Relaxed structures from a DFT study of the etch step (*N)2SiF2 + HF(g) + NH3(g) → (*N)SiF3 + *NH + NH3(g) (HF breaking the Si-N back bond, with NH3 as the proton's relay; once the site has reacted with 1 HF; the site also has a dative bond to *NH2) on β-Si3N4(0001) with 6.0 OH and 6.0 NH per nm²

They can include metastable forms, forms that only their symmetry keeps from distorting, and reference structures, such as a clean host or a free molecule. Many lattices were held, and may come from another functional. Learned potentials proposed many of the starting structures, and made any amorphous part.

A slab (3 F, 40 H, 61 N, 8 O and 45 Si atoms), relaxed in r2SCAN+rVV10 with the first 60 atoms held:
157
Lattice="13.1581 0 0 -6.5791 11.3953 0 0 0 25" pbc="T T F"
H 10.907 0.976 6
H 6.859 1.361 6
H 1.971 1.461 6
H 4.328 4.775 6
H 0.28 5.159 6
H 8.55 5.26 6
H -2.251 8.573 6
H 6.859 8.958 6
H 1.971 9.058 6
H 4.546 1.866 6.36
H -0.657 2.727 6.36
H 9.269 3.005 6.359
H -2.033 5.664 6.36
H 5.922 6.525 6.36
H 2.689 6.803 6.359
H 4.546 9.463 6.36
H -0.657 10.323 6.36
H -3.89 10.602 6.359
N 8.772 0 7.197
Si 10.487 0.212 7.197
Si 7.731 1.379 7.197
Si 1.52 2.207 7.197
N -0.203 2.392 7.197
N 4.609 2.426 7.197
N 8.752 2.779 7.197
N 2.193 3.798 7.197
Si 3.908 4.011 7.197
Si 1.152 5.177 7.197
Si 8.099 6.006 7.197
N -1.97 6.225 7.197
N 6.376 6.191 7.197
N 2.173 6.577 7.197
N -4.386 7.597 7.197
Si -2.672 7.809 7.197
Si 7.731 8.975 7.197
Si 1.52 9.804 7.197
N -0.203 9.989 7.197
N 4.609 10.023 7.197
N -4.406 10.375 7.197
N 4.386 0 8.649
N 10.985 1.02 8.649
N 1.97 1.372 8.649
N 6.783 1.406 8.649
Si 5.059 1.591 8.649
Si -1.152 2.42 8.649
Si 9.251 3.586 8.649
N -2.193 3.799 8.649
N 4.406 4.818 8.649
N 0.203 5.205 8.649
N 8.549 5.171 8.649
Si -1.52 5.389 8.649
Si 5.427 6.218 8.649
Si 2.672 7.384 8.649
N 4.386 7.597 8.649
N -2.173 8.617 8.649
N 1.97 8.969 8.649
N 6.782 9.003 8.649
Si 5.059 9.188 8.649
Si -1.152 10.017 8.649
Si -3.908 11.183 8.649
Si 10.492 0.188 10.092
Si 7.748 1.376 10.089
Si 1.512 2.191 10.145
N -0.218 2.405 10.088
N 4.621 2.416 10.095
N 8.768 2.782 10.094
N 2.194 3.786 10.125
Si 3.91 3.999 10.093
Si 1.165 5.175 10.095
Si 8.083 6.012 10.094
N -1.953 6.216 10.1
N 6.36 6.194 10.095
N 2.177 6.584 10.097
N -4.38 7.597 10.115
Si -2.663 7.803 10.1
Si 7.744 8.99 10.1
Si 1.497 9.797 10.101
N -0.225 9.999 10.101
N 4.621 10.006 10.098
N -4.399 10.4 10.108
N 2.199 11.382 10.113
N 10.985 1.002 11.546
N 6.819 1.4 11.537
Si -1.209 2.422 11.485
N 4.39 4.822 11.53
N 8.51 5.167 11.542
N 6.794 8.98 11.541
N 1.894 1.378 11.633
Si 5.103 1.603 11.553
Si 9.231 3.605 11.552
N 10.952 3.814 11.638
N 0.226 5.178 11.555
Si -1.494 5.397 11.56
Si 5.411 6.208 11.553
Si 2.662 7.392 11.562
N -2.161 8.6 11.55
N 1.926 8.955 11.55
Si 5.081 9.172 11.557
Si -1.176 10.022 11.566
Si -3.936 11.216 11.591
N 4.379 0.024 11.669
N 4.379 7.592 11.652
N 4.727 2.54 12.942
N 4.565 10.036 12.928
N -4.447 10.296 12.946
Si 10.472 0.192 13.005
Si 7.744 1.344 13.004
N -0.223 2.43 12.951
N 8.773 2.719 12.958
Si 3.911 4.037 12.999
Si 1.182 5.119 13.014
Si 8.106 6.003 13.01
N -2.003 6.249 12.969
N 6.403 6.207 12.964
N 2.181 6.507 12.966
Si -2.7 7.828 13.011
Si 7.71 8.928 13.017
Si 1.533 9.799 13.018
N -0.173 10.023 12.972
N 8.771 7.572 13.125
N 2.195 11.379 13.133
N 2.217 3.753 13.175
Si 1.615 2.132 13.267
H -0.415 3.288 13.49
H -0.721 1.75 13.571
H 4.325 1.907 13.629
H 9.53 2.662 13.639
H -2.487 5.628 13.62
H 2.952 6.433 13.632
H 6.103 6.925 13.627
H -0.469 10.745 13.631
H 4.321 9.439 13.714
H -3.771 10.369 13.698
F 2.823 1.182 13.956
H 8.428 4.219 14.238
H 5.253 5.228 14.238
H -0.568 5.708 14.185
H -1.333 9.016 14.229
O 11.046 1.046 14.277
O 6.784 1.326 14.328
H 6.112 2.025 14.262
O 4.334 4.918 14.312
O 0.155 5.061 14.288
O 8.63 5.166 14.314
H 1.841 8.02 14.259
O -2.244 8.685 14.329
O 6.782 8.812 14.348
O 2.028 8.97 14.332
H 6.266 9.573 14.707
F 0.99 2.008 14.846
H 11.492 0.452 14.959
F 5.705 10.765 15.682
H 1.728 0.577 15.781
H -4.576 10.337 16.037
H -6.225 10.968 16.092
N -5.122 11.145 16.326
H -4.969 11.317 17.314

A slab (3 F, 40 H, 61 N, 8 O and 45 Si atoms), relaxed in r2SCAN+rVV10 with the first 60 atoms held:
157
Lattice="13.1581 0 0 -6.5791 11.3953 0 0 0 25" pbc="T T F"
H 10.907 0.976 6
H 6.859 1.361 6
H 1.971 1.461 6
H 4.328 4.775 6
H 0.28 5.159 6
H 8.55 5.26 6
H -2.251 8.573 6
H 6.859 8.958 6
H 1.971 9.058 6
H 4.546 1.866 6.36
H -0.657 2.727 6.36
H 9.269 3.005 6.359
H -2.033 5.664 6.36
H 5.922 6.525 6.36
H 2.689 6.803 6.359
H 4.546 9.463 6.36
H -0.657 10.323 6.36
H -3.89 10.602 6.359
N 8.772 0 7.197
Si 10.487 0.212 7.197
Si 7.731 1.379 7.197
Si 1.52 2.207 7.197
N -0.203 2.392 7.197
N 4.609 2.426 7.197
N 8.752 2.779 7.197
N 2.193 3.798 7.197
Si 3.908 4.011 7.197
Si 1.152 5.177 7.197
Si 8.099 6.006 7.197
N -1.97 6.225 7.197
N 6.376 6.191 7.197
N 2.173 6.577 7.197
N -4.386 7.597 7.197
Si -2.672 7.809 7.197
Si 7.731 8.975 7.197
Si 1.52 9.804 7.197
N -0.203 9.989 7.197
N 4.609 10.023 7.197
N -4.406 10.375 7.197
N 4.386 0 8.649
N 10.985 1.02 8.649
N 1.97 1.372 8.649
N 6.783 1.406 8.649
Si 5.059 1.591 8.649
Si -1.152 2.42 8.649
Si 9.251 3.586 8.649
N -2.193 3.799 8.649
N 4.406 4.818 8.649
N 0.203 5.205 8.649
N 8.549 5.171 8.649
Si -1.52 5.389 8.649
Si 5.427 6.218 8.649
Si 2.672 7.384 8.649
N 4.386 7.597 8.649
N -2.173 8.617 8.649
N 1.97 8.969 8.649
N 6.782 9.003 8.649
Si 5.059 9.188 8.649
Si -1.152 10.017 8.649
Si -3.908 11.183 8.649
Si 10.489 0.186 10.089
Si 7.749 1.381 10.09
Si 1.518 2.192 10.141
N -0.214 2.399 10.086
N 4.623 2.415 10.097
N 8.772 2.784 10.097
N 2.2 3.786 10.118
Si 3.915 3.998 10.092
Si 1.166 5.17 10.094
Si 8.086 6.012 10.097
N -1.95 6.217 10.103
N 6.362 6.197 10.093
N 2.174 6.584 10.099
N -4.383 7.597 10.11
Si -2.666 7.805 10.099
Si 7.742 8.99 10.1
Si 1.495 9.798 10.1
N -0.227 9.999 10.102
N 4.617 10.003 10.098
N -4.407 10.405 10.107
N 2.196 11.383 10.112
N 10.984 0.996 11.543
N 6.818 1.403 11.538
Si -1.209 2.412 11.477
N 4.406 4.82 11.526
N 8.519 5.169 11.545
N -2.192 8.622 11.54
N 1.926 8.958 11.55
N 6.789 8.982 11.54
N 1.907 1.388 11.63
Si 5.102 1.598 11.554
Si 9.241 3.609 11.558
N -2.194 3.81 11.642
N 0.229 5.153 11.557
Si -1.491 5.404 11.568
Si 5.42 6.213 11.553
Si 2.657 7.395 11.563
Si 5.077 9.171 11.557
Si -1.183 10.02 11.564
Si -3.939 11.218 11.59
N 4.375 0.024 11.673
N 4.375 7.59 11.657
N -0.215 2.392 12.948
N 4.715 2.525 12.948
N -1.956 6.301 12.934
N 4.563 10.035 12.932
N -4.458 10.303 12.945
Si 10.466 0.191 13.001
Si 7.745 1.347 13.005
N 8.775 2.717 12.957
Si 3.93 4.038 12.99
Si 1.183 5.118 12.999
Si 8.125 6.001 13.021
N 6.414 6.211 12.96
N 2.164 6.516 12.974
Si -2.697 7.831 13.008
Si 7.708 8.927 13.014
Si 1.526 9.799 13.017
N -0.177 10.018 12.967
N 2.239 3.768 13.141
N 8.771 7.578 13.122
N 2.191 11.379 13.134
Si 1.619 2.162 13.253
H -0.438 3.25 13.472
H -0.712 1.705 13.564
H 4.308 1.894 13.633
H 2.942 6.436 13.632
H 6.114 6.927 13.624
H -0.482 10.727 13.635
H 9.517 2.685 13.654
H 4.296 9.432 13.706
H -3.766 10.352 13.686
H -1.919 5.781 13.804
F 2.749 1.176 13.987
H 5.259 5.239 14.236
O 11.045 1.048 14.273
O 6.786 1.33 14.33
H 6.11 2.025 14.262
H 8.383 4.226 14.272
O 4.342 4.918 14.309
O 0.142 5 14.281
O 8.594 5.169 14.342
H 1.816 8.025 14.256
O -2.262 8.693 14.333
O 6.783 8.817 14.35
H -1.337 8.985 14.263
O 2.022 8.971 14.332
H 6.258 9.574 14.69
F 1.021 2.231 14.888
H 11.474 0.457 14.965
H 0.517 4.479 15.004
F 5.702 10.795 15.715
H 1.734 0.64 15.787
H -4.584 10.396 15.971
H -6.249 11.013 16.072
N -5.125 11.192 16.299
H -4.959 11.321 17.291

A slab (3 F, 40 H, 61 N, 8 O and 45 Si atoms), relaxed in r2SCAN+rVV10 with the first 60 atoms held:
157
Lattice="13.1581 0 0 -6.5791 11.3953 0 0 0 25" pbc="T T F"
H 10.907 0.976 6
H 6.859 1.361 6
H 1.971 1.461 6
H 4.328 4.775 6
H 0.28 5.159 6
H 8.55 5.26 6
H -2.251 8.573 6
H 6.859 8.958 6
H 1.971 9.058 6
H 4.546 1.866 6.36
H -0.657 2.727 6.36
H 9.269 3.005 6.359
H -2.033 5.664 6.36
H 5.922 6.525 6.36
H 2.689 6.803 6.359
H 4.546 9.463 6.36
H -0.657 10.323 6.36
H -3.89 10.602 6.359
N 8.772 0 7.197
Si 10.487 0.212 7.197
Si 7.731 1.379 7.197
Si 1.52 2.207 7.197
N -0.203 2.392 7.197
N 4.609 2.426 7.197
N 8.752 2.779 7.197
N 2.193 3.798 7.197
Si 3.908 4.011 7.197
Si 1.152 5.177 7.197
Si 8.099 6.006 7.197
N -1.97 6.225 7.197
N 6.376 6.191 7.197
N 2.173 6.577 7.197
N -4.386 7.597 7.197
Si -2.672 7.809 7.197
Si 7.731 8.975 7.197
Si 1.52 9.804 7.197
N -0.203 9.989 7.197
N 4.609 10.023 7.197
N -4.406 10.375 7.197
N 4.386 0 8.649
N 10.985 1.02 8.649
N 1.97 1.372 8.649
N 6.783 1.406 8.649
Si 5.059 1.591 8.649
Si -1.152 2.42 8.649
Si 9.251 3.586 8.649
N -2.193 3.799 8.649
N 4.406 4.818 8.649
N 0.203 5.205 8.649
N 8.549 5.171 8.649
Si -1.52 5.389 8.649
Si 5.427 6.218 8.649
Si 2.672 7.384 8.649
N 4.386 7.597 8.649
N -2.173 8.617 8.649
N 1.97 8.969 8.649
N 6.782 9.003 8.649
Si 5.059 9.188 8.649
Si -1.152 10.017 8.649
Si -3.908 11.183 8.649
Si 10.49 0.185 10.092
Si 7.746 1.377 10.091
Si 1.514 2.192 10.146
N -0.218 2.402 10.089
N 4.623 2.417 10.096
N 8.766 2.783 10.094
N 2.194 3.789 10.126
Si 3.91 3.998 10.093
Si 1.163 5.175 10.094
Si 8.088 6.015 10.096
N -1.956 6.214 10.099
N 6.362 6.191 10.095
N 2.174 6.586 10.096
N -4.379 7.601 10.111
Si -2.662 7.804 10.102
Si 7.746 8.995 10.096
Si 1.495 9.799 10.099
N -0.227 9.997 10.102
N 4.617 10.001 10.096
N -4.399 10.406 10.112
N 2.198 11.383 10.113
N 6.818 1.392 11.538
Si -1.213 2.405 11.483
N 4.389 4.821 11.53
N 8.525 5.177 11.547
N 1.93 8.962 11.55
N 6.793 8.983 11.532
N 10.997 0.978 11.551
N 1.901 1.394 11.635
Si 5.104 1.602 11.555
Si 9.226 3.602 11.556
N 10.955 3.801 11.63
N 0.221 5.183 11.556
Si -1.505 5.385 11.553
Si 5.415 6.205 11.552
Si 2.664 7.398 11.554
N 4.381 7.59 11.65
N -2.155 8.593 11.555
Si 5.083 9.168 11.55
Si -1.18 10.022 11.568
Si -3.935 11.227 11.597
N 4.38 0.026 11.665
N 4.712 2.535 12.943
N 8.757 2.728 12.943
N 4.562 10.011 12.947
N -4.452 10.304 12.938
Si 10.476 0.186 13.023
Si 7.749 1.357 13.006
N -0.227 2.391 12.958
Si 3.911 4.037 12.999
Si 1.185 5.137 13.002
Si 8.108 6.003 13.018
N -2.007 6.228 12.975
N 6.404 6.201 12.966
N 2.189 6.519 12.963
Si -2.694 7.824 13.021
Si 7.725 8.932 13.001
Si 1.527 9.807 13.016
N -0.175 10.024 12.973
N 8.771 7.578 13.121
N 2.198 11.382 13.144
N 2.21 3.775 13.183
Si 1.617 2.148 13.282
H -0.474 3.226 13.504
H -0.682 1.66 13.557
H 4.32 1.901 13.636
H -2.525 5.607 13.604
H 2.973 6.422 13.612
H 6.11 6.929 13.621
H 4.121 9.385 13.62
H -0.476 10.741 13.636
H 9.413 2.844 13.725
H -3.918 10.492 13.779
F 2.783 1.189 13.963
H -0.63 5.753 14.039
H 5.254 5.232 14.233
H 1.863 8.011 14.213
H -1.307 8.996 14.228
O 11.142 0.902 14.32
O 6.794 1.322 14.334
H 6.127 2.025 14.294
O 4.333 4.925 14.31
O 0.134 5.164 14.275
O -2.205 8.641 14.341
O 6.745 8.863 14.311
O 2.041 8.962 14.317
H 6.059 9.549 14.284
O 8.655 5.267 14.363
H 8.549 4.318 14.485
H 10.771 1.75 14.726
F 1.001 2.129 14.883
F 10.442 3.121 15.155
H -0.208 4.38 15.927
H -1.614 3.403 15.957
H -0.029 2.801 16.298
N -0.644 3.606 16.449
H -0.744 3.821 17.434

A slab (2 F, 36 H, 60 N, 8 O and 45 Si atoms), relaxed in r2SCAN+rVV10 with the first 60 atoms held:
151
Lattice="13.1581 0 0 -6.5791 11.3953 0 0 0 25" pbc="T T F"
H 10.907 0.976 6
H 6.859 1.361 6
H 1.971 1.461 6
H 4.328 4.775 6
H 0.28 5.159 6
H 8.55 5.26 6
H -2.251 8.573 6
H 6.859 8.958 6
H 1.971 9.058 6
H 4.546 1.866 6.36
H -0.657 2.727 6.36
H 9.269 3.005 6.359
H -2.033 5.664 6.36
H 5.922 6.525 6.36
H 2.689 6.803 6.359
H 4.546 9.463 6.36
H -0.657 10.323 6.36
H -3.89 10.602 6.359
N 8.772 0 7.197
Si 10.487 0.212 7.197
Si 7.731 1.379 7.197
Si 1.52 2.207 7.197
N -0.203 2.392 7.197
N 4.609 2.426 7.197
N 8.752 2.779 7.197
N 2.193 3.798 7.197
Si 3.908 4.011 7.197
Si 1.152 5.177 7.197
Si 8.099 6.006 7.197
N -1.97 6.225 7.197
N 6.376 6.191 7.197
N 2.173 6.577 7.197
N -4.386 7.597 7.197
Si -2.672 7.809 7.197
Si 7.731 8.975 7.197
Si 1.52 9.804 7.197
N -0.203 9.989 7.197
N 4.609 10.023 7.197
N -4.406 10.375 7.197
N 4.386 0 8.649
N 10.985 1.02 8.649
N 1.97 1.372 8.649
N 6.783 1.406 8.649
Si 5.059 1.591 8.649
Si -1.152 2.42 8.649
Si 9.251 3.586 8.649
N -2.193 3.799 8.649
N 4.406 4.818 8.649
N 0.203 5.205 8.649
N 8.549 5.171 8.649
Si -1.52 5.389 8.649
Si 5.427 6.218 8.649
Si 2.672 7.384 8.649
N 4.386 7.597 8.649
N -2.173 8.617 8.649
N 1.97 8.969 8.649
N 6.782 9.003 8.649
Si 5.059 9.188 8.649
Si -1.152 10.017 8.649
Si -3.908 11.183 8.649
Si 10.496 0.187 10.089
Si 7.749 1.374 10.086
Si 1.513 2.188 10.148
N -0.219 2.403 10.087
N 4.627 2.421 10.094
N 8.768 2.78 10.091
N 2.194 3.784 10.123
Si 3.908 4 10.094
Si 1.163 5.17 10.095
Si 8.081 6.015 10.093
N -1.952 6.216 10.099
N 6.357 6.197 10.096
N 2.175 6.583 10.096
N -4.382 7.598 10.114
Si -2.663 7.803 10.102
Si 7.746 8.993 10.097
Si 1.496 9.795 10.1
N -0.225 9.997 10.102
N 4.622 10.005 10.102
N -4.393 10.398 10.11
N 2.203 11.381 10.117
N 6.822 1.388 11.532
Si -1.205 2.431 11.486
Si 9.225 3.607 11.547
N 4.378 4.831 11.528
N 8.508 5.169 11.54
N 6.795 8.985 11.539
N 11.001 0.994 11.553
N 1.896 1.374 11.628
Si 5.107 1.61 11.554
N 10.945 3.813 11.632
N 0.225 5.168 11.554
Si -1.495 5.395 11.559
Si 5.409 6.208 11.555
Si 2.658 7.383 11.563
N -2.165 8.601 11.552
N 1.93 8.955 11.55
Si 5.087 9.169 11.556
Si -1.183 10.023 11.566
Si -3.927 11.218 11.596
N 4.386 0.031 11.659
N 4.376 7.597 11.663
N -0.215 2.448 12.938
N 4.77 2.566 12.938
N 8.763 2.715 12.947
N -4.448 10.304 12.943
Si 10.451 0.188 12.982
Si 7.736 1.341 12.999
Si 3.914 4.038 13.003
Si 1.183 5.1 13.017
Si 8.107 6.003 13.01
N -2.005 6.246 12.963
N 6.406 6.207 12.961
N 2.174 6.5 12.967
Si -2.693 7.83 13.022
Si 7.73 8.931 13.009
Si 1.514 9.79 13.012
N -0.18 10.015 12.972
N 4.571 10.028 12.964
N 8.772 7.572 13.135
N 2.189 11.367 13.135
N 2.222 3.739 13.188
Si 1.645 2.098 13.284
H -0.41 3.296 13.489
H -0.641 1.752 13.567
H 4.379 1.934 13.636
H 9.52 2.67 13.626
H -2.481 5.627 13.622
H 2.949 6.416 13.628
H 6.104 6.921 13.627
H 4.095 9.391 13.606
H -0.492 10.714 13.649
H -3.927 10.51 13.788
F 2.909 1.203 13.913
O 10.993 1.106 14.247
H 8.406 4.218 14.243
H -0.565 5.705 14.188
O 6.809 1.304 14.342
H 6.149 2.013 14.339
O 4.326 4.937 14.309
O 0.151 5.05 14.286
H 5.252 5.225 14.258
O 8.627 5.161 14.311
H 1.863 8.019 14.264
O -2.228 8.652 14.346
O 6.748 8.859 14.317
H -1.316 8.974 14.277
O 2.055 8.971 14.318
H 6.062 9.542 14.284
F 0.976 1.823 14.78
H 10.901 0.757 15.138

A slab (3 F, 40 H, 61 N, 8 O and 45 Si atoms), relaxed in r2SCAN+rVV10 with the first 60 atoms held:
157
Lattice="13.1581 0 0 -6.5791 11.3953 0 0 0 25" pbc="T T F"
H 10.907 0.976 6
H 6.859 1.361 6
H 1.971 1.461 6
H 4.328 4.775 6
H 0.28 5.159 6
H 8.55 5.26 6
H -2.251 8.573 6
H 6.859 8.958 6
H 1.971 9.058 6
H 4.546 1.866 6.36
H -0.657 2.727 6.36
H 9.269 3.005 6.359
H -2.033 5.664 6.36
H 5.922 6.525 6.36
H 2.689 6.803 6.359
H 4.546 9.463 6.36
H -0.657 10.323 6.36
H -3.89 10.602 6.359
N 8.772 0 7.197
Si 10.487 0.212 7.197
Si 7.731 1.379 7.197
Si 1.52 2.207 7.197
N -0.203 2.392 7.197
N 4.609 2.426 7.197
N 8.752 2.779 7.197
N 2.193 3.798 7.197
Si 3.908 4.011 7.197
Si 1.152 5.177 7.197
Si 8.099 6.006 7.197
N -1.97 6.225 7.197
N 6.376 6.191 7.197
N 2.173 6.577 7.197
N -4.386 7.597 7.197
Si -2.672 7.809 7.197
Si 7.731 8.975 7.197
Si 1.52 9.804 7.197
N -0.203 9.989 7.197
N 4.609 10.023 7.197
N -4.406 10.375 7.197
N 4.386 0 8.649
N 10.985 1.02 8.649
N 1.97 1.372 8.649
N 6.783 1.406 8.649
Si 5.059 1.591 8.649
Si -1.152 2.42 8.649
Si 9.251 3.586 8.649
N -2.193 3.799 8.649
N 4.406 4.818 8.649
N 0.203 5.205 8.649
N 8.549 5.171 8.649
Si -1.52 5.389 8.649
Si 5.427 6.218 8.649
Si 2.672 7.384 8.649
N 4.386 7.597 8.649
N -2.173 8.617 8.649
N 1.97 8.969 8.649
N 6.782 9.003 8.649
Si 5.059 9.188 8.649
Si -1.152 10.017 8.649
Si -3.908 11.183 8.649
Si 10.491 0.187 10.092
Si 7.746 1.374 10.09
Si 1.512 2.192 10.145
N -0.217 2.403 10.089
N 4.625 2.418 10.095
N 8.764 2.783 10.096
N 2.195 3.789 10.125
Si 3.911 3.998 10.093
Si 1.165 5.175 10.094
Si 8.088 6.014 10.097
N -1.954 6.217 10.097
N 6.362 6.194 10.094
N 2.176 6.586 10.095
N -4.381 7.601 10.12
Si -2.662 7.804 10.102
Si 7.744 8.996 10.098
Si 1.494 9.799 10.098
N -0.229 9.992 10.103
N 4.62 10.005 10.097
N -4.398 10.404 10.112
N 2.199 11.381 10.109
N 10.994 0.985 11.548
N 6.816 1.369 11.532
Si -1.213 2.41 11.485
N 4.388 4.828 11.527
Si -1.5 5.384 11.549
Si 5.408 6.214 11.546
N 1.925 8.96 11.549
N 6.793 8.988 11.538
N 1.902 1.392 11.631
Si 5.108 1.6 11.553
Si 9.228 3.597 11.562
N 10.956 3.806 11.619
N 0.225 5.183 11.557
N 8.526 5.178 11.552
Si 2.663 7.4 11.553
N -2.159 8.591 11.559
Si 5.08 9.182 11.557
Si -1.18 10.021 11.57
Si -3.933 11.227 11.596
N 4.379 0.025 11.664
N 4.379 7.602 11.65
N 4.728 2.544 12.935
N 8.751 2.716 12.93
N -4.448 10.307 12.941
Si 10.46 0.211 13.025
Si 7.745 1.356 13.005
N -0.221 2.393 12.955
Si 3.916 4.038 12.997
Si 1.189 5.134 13.005
Si 8.095 6.008 13.003
N -2.011 6.222 12.968
N 6.397 6.223 12.959
N 2.195 6.516 12.96
Si -2.692 7.817 13.022
Si 7.724 8.941 13.007
Si 1.521 9.803 13.015
N -0.183 10.014 12.981
N 4.563 10.034 12.956
N 2.187 11.376 13.136
N 2.217 3.772 13.186
N 8.768 7.579 13.152
Si 1.627 2.143 13.276
H -0.659 1.645 13.539
H -0.491 3.207 13.525
H 4.36 1.913 13.643
H -2.493 5.568 13.591
H 2.981 6.421 13.607
H 6.102 6.961 13.6
H 4.108 9.406 13.619
H -0.478 10.741 13.636
H 9.145 3.075 13.801
H -3.914 10.501 13.779
F 2.812 1.194 13.946
H -0.608 5.741 14.077
H 5.267 5.234 14.21
H 1.87 8.003 14.201
H -1.307 8.989 14.228
O 11.109 0.939 14.322
O 6.798 1.319 14.339
H 6.17 2.056 14.335
O 4.348 4.926 14.306
O 8.583 5.118 14.293
O 0.16 5.159 14.289
O 6.742 8.875 14.318
O 2.04 8.955 14.313
H 6.046 9.551 14.274
O -2.2 8.621 14.351
H 10.826 1.845 14.655
F 1.01 2.078 14.869
F 10.75 3.298 15.08
H 8.735 5.613 15.103
H -1.445 3.449 15.92
H -0.028 4.424 16.135
H 0.142 2.813 16.324
N -0.478 3.598 16.537
H -0.628 3.697 17.533
